DFT results

DFT-r2SCAN run on regular Si-Si bond with added H and NH2 near the interface of SiO2 on Si(001) (model 2), Si side of interface 1, d = 1.9 Å (remark: one site in one model; this method missed its lab check) finished: N-H bond length, charge state 0 = 1.015 Å, harmonic wavenumber of the N-H stretching vibration for charge state 0 = 3511 cm^-1, anharmonic N-H stretch vibration wavenumber, q = 0 = 3367 cm^-1, harmonic N-D stretch wavenumber at charge state 0 = 2565 cm^-1, anharmonic N-deuterium stretching vibrational frequency in the 0 charge state = 2488 cm^-1